{"formula": "monoclinic HfO2", "sg": "P21/c", "case": "interstitial Ni, charge -1, spin 1/2, about C1 symmetry, nucleus: Hf with 7 O at 2.10 to 2.29 Å and 1 Ni at 2.61 Å, 2.61 Å from the atom with the most spin", "xc": "HSE06 hybrid DFT", "remark": "hardly checked against measurements for such a metal; this charge is never the stable one; the orbital term is left out, and may be large; the isotropic part lacks core polarization", "¹⁷⁷Hf Fermi contact hyperfine interaction [MHz]": -17.5, "¹⁷⁷Hf anisotropic hyperfine parameter b (A∥ = a + 2b) [MHz]": 0.71}